Simulation summary

SevenNet-0+D3(BJ) (machine-learned potential) predicts that argyrodite Li<sub>6</sub>PO<sub>5</sub>Cl has an average volume per atom of 10.6 A^3/atom.
PBEsol predicts that trigonal MoPt<sub>2</sub>Au<sub>2</sub> intermetallic [P-3m1] (uniaxial strain ε = -1% along [1-100]) has an average volume per atom of 15.8 A^3/atom.
HSE06+D3(BJ) predicts that monoclinic Ga<sub>4</sub>TeSe<sub>2</sub>S [Pm] has an average volume per atom of 24.4 A^3/atom.
PBEsol predicts that orthorhombic NbVO<sub>5</sub> (niobium vanadium oxide) [Pmn2<sub>1</sub>] (under biaxial strain of +0.8% in the (001) plane) has an average volume per atom of 13.1 A^3/atom.
PBEsol gives trigonal GaGe<sub>5</sub> (gallium germanide) [P-3m1] an average volume per atom of 18.5 A^3/atom.
HSE06 predicts that orthorhombic Hf<sub>3</sub>Ag<sub>2</sub>AuZn<sub>6</sub> intermetallic [Immm] has an average volume per atom of 16.7 A^3/atom.
r2SCAN gives Cu2BiYO4 [P-3m1] (1 + 1 superlattice) an average volume per atom of 16.2 A^3/atom.
r2SCAN predicts that tetragonal LiCu<sub>2</sub>BiS<sub>4</sub> (lithium copper bismuth sulfide) [I-42m] has an average volume per atom of 20.9 A^3/atom.